Computed values

1. Sc4ZrRh5 in P4/mmm: r2SCAN plasma frequency 4.07 eV, rms Fermi velocity 4.45 ×10⁵ m/s, resistivity times mean free path 14.8 ×10⁻¹⁶ Ω m², lowest plasma frequency 3.72 eV, highest plasma frequency 4.68 eV, resistivity times mean free path along best axis 12.8 ×10⁻¹⁶ Ω m²
2. TbRh3B2 in P6/mmm: r2SCAN shear modulus 114 GPa, Young's modulus 292 GPa, Poisson ratio 0.28, density 10.4 g/cm³, hydrostatic bulk modulus 226 GPa, universal anisotropy index 0.26
3. RbPbNpCl<sub>6</sub> in P-31c, No. 163: r²SCAN+rVV10 sizes of spin moments (with spin-orbit coupling, Np) 3.55 μB, net spin moment (with spin-orbit coupling) 3.87 μB per formula unit
4. Ba<sub>3</sub>Pd<sub>2</sub>Sb<sub>3</sub> in Cmcm, No. 63: r²SCAN+rVV10 electrons per atom (filled shells, Ba 5p) 6.0, band centre from the Fermi level (filled shells, Ba 5p) -13.64 eV, electrons per atom (filled shells, Pd 4d) 9.4, band centre from the Fermi level (filled shells, Pd 4d) -2.82 eV, electrons per atom (filled shells, Sb 5s) 1.7, band centre from the Fermi level (filled shells, Sb 5s) -9.04 eV
5. TaIrSi in F-43m: r2SCAN electron density of states mass 0.60 m_e, effective density of conduction states at 300 K 1.2e+19 per cm³, distance to the next conduction band 1.30 eV, hole mass 0.76 m_e, hole density of states mass 3.2 m_e, effective density of valence states at 300 K 1.4e+20 per cm³
6. CoSn<sub>6</sub>Sb in C2/m, No. 12: r2SCAN calculated band gap 0.00 eV
7. K<sub>3</sub>LiNp<sub>2</sub>Te<sub>6</sub> in C2/m, No. 12: r²SCAN+rVV10 electrons per atom (filled shells, K 3p) 6.0, band centre from the valence band top (filled shells, K 3p) -13.44 eV, electrons per atom (filled shells, Np 6d) 2.3, electrons per atom (filled shells, Np 5f) 4.0, band centre from the valence band top (filled shells, Np 5f) -0.78 eV, electrons per atom (filled shells, Te 5s) 1.7
8. KTiCl<sub>4</sub> in C2/c, No. 15: r²SCAN+U+rVV10 volume 31.8 Å³ per atom
9. Eu2PI in R-3m: r²SCAN+rVV10 field gradient Vzz (Eu) 5.25 ×10²¹ V/m², field gradient's asymmetry (Eu) 0.00, quadrupole coupling size (Eu) 115 MHz, highest NQR line (Eu) 34.4 MHz, field gradient Vzz (P) 1.14 ×10²¹ V/m², field gradient's asymmetry (P) 0.00
10. ScAuZn<sub>3</sub> in Imm2, No. 44: r2SCAN states at Fermi level with spin-orbit coupling 0.35 per eV per atom
11. Pb<sub>2</sub>WO<sub>5</sub> in C2/m, No. 12: r²SCAN shifted to the HSE06 gap onset of direct absorption at 1 per μm 4.32 eV, calculated onset above band gap 0.33 eV, onset of direct absorption at 10 per μm 4.92 eV, direct absorption at 589 nm 0.00 per μm, efficiency of an ideal solar cell 0.5 μm thick by direct absorption 0.0 %
12. HfAlB<sub>4</sub> in P6/mmm, No. 191: r2SCAN resistivity times mean free path along worst axis 12.9 ×10⁻¹⁶ Ω m²
13. BiAuOTe in P4/nmm, No. 129: r²SCAN shifted to the HSE06 gap + SOC calculated onset above band gap 0.20 eV, onset of direct absorption at 10 per μm 0.93 eV, direct absorption at 589 nm 39 per μm, efficiency of an ideal solar cell 0.5 μm thick by direct absorption 8.6 %
14. Sc8Ni3 in C2/m: r2SCAN energy of formation -0.27 eV per atom
15. AgAuTe<sub>2</sub> in C2/m, No. 12: r²SCAN+rVV10 electrons per atom (filled shells, Te 5p) 4.4, band centre from the Fermi level (filled shells, Te 5p) -3.15 eV
16. MgZn<sub>2</sub>Ga<sub>7</sub> in Cmmm, No. 65: r2SCAN unscreened plasma energy of free electrons 6.37 eV, least unscreened plasma energy over polarisations 5.08 eV, lowest plasmon 13.22 eV, plasmonic quality −ε1/ε2 at 633 nm 0.86, sunlight absorbed by an opaque piece 22 %, daylight through a 10 nm film 9 %